Calculated properties

Formula  Method  Result
tetragonal ZrO2 (101) on top of trigonal CaMg2As2 (0001)  r2SCAN+rVV10 with HSE06 band edges  valence band offset of ZrO2 with respect to CaMg2As2 -3.73 eV; conduction band offset of ZrO2 with respect to CaMg2As2 0.121 eV
tetragonal ZrO2 (001) on top of HfO2 (001) [Pbca], lattice match 2  r2SCAN+rVV10 with HSE06 band edges  valence band offset of ZrO2 with respect to HfO2 -0.254 eV; conduction band offset of ZrO2 with respect to HfO2 -0.571 eV
Fm-3m LiCl(100) on Pm-3m Mg3NF3(100)  r2SCAN+rVV10 with HSE06 band edges  valence band offset of LiCl with respect to Mg3NF3 -0.701 eV; conduction band offset of LiCl with respect to Mg3NF3 1.71 eV
hexagonal MgTe (10-10) on top of orthorhombic GeSe (100)  r2SCAN+rVV10 with HSE06 band edges  valence band offset of MgTe with respect to GeSe -0.804 eV; conduction band offset of MgTe with respect to GeSe 0.978 eV